Computed values

With binary-encounter-Bethe (BEB) theory on Hartree-Fock orbitals with an ωB97M-V threshold, we obtain for gaseous VOCl2 (name: dichlorooxovanadium) (remark: not checked against measurements; its ionization threshold is unsure; Hartree-Fock's electronic state differs from DFT's, so it's rougher) a σ_ion (total, electron impact, 12 eV) of 0.0788 Å². With r2SCAN+rVV10 on rev-vdW-DF2 geometries, we obtain for an ordered monolayer of the amine C4H11N (R-NH2 → RNH2*, R = butyl) on bare (110) surface of RuO₂ (2.55 molecules per nm², 1 per cell) (remark: not checked against measurements; r2SCAN+rVV10's magnetism here may be an artefact) a φ (uncoated substrate) of 5.60 eV. With r2SCAN ΔSCF, we obtain for an O atom (neighbours Ga at 1.92 Å (which has 4 O), Zn at 1.93 Å (4 O), Zn at 2.10 Å (4 O), Zn at 2.13 Å (4 O)) in a-Ga-Zn-O (cation ratio Ga:Zn = 1:5) (defect-free, quenched sample 5) (remark: not checked against measurements; a learned potential made the glass) an O 1s core-level binding energy shift relative to the O average in the defect-free film of 0.12 eV. With HSE06 (partly with r2SCAN force constants) + T-matrix and Boltzmann transport, we obtain for Ta on Al's site in α-Al2O3 (R-3c) (neutral, 2 unpaired electrons, 1e20 defects/cm³) (remark: the same calculation in r2SCAN missed its lab check; leaves out scattering by the defect's spin or reorientation; the force constants are rough) an average inverse relaxation time for phonon-defect scattering at 2 THz (mass term only) of 4.2 ns⁻¹, an average inverse relaxation time for phonon-defect scattering at 3 THz (mass term only) of 67 ns⁻¹, an average inverse relaxation time for phonon-defect scattering at 4 THz (mass term only) of 550 ns⁻¹, an average inverse relaxation time for phonon-defect scattering at 6 THz (mass term only) of 84 ns⁻¹, an average inverse relaxation time for phonon-defect scattering at 8 THz (mass term only) of 69 ns⁻¹ and an average inverse relaxation time for phonon-defect scattering at 12 THz (mass term only) of 42 ns⁻¹.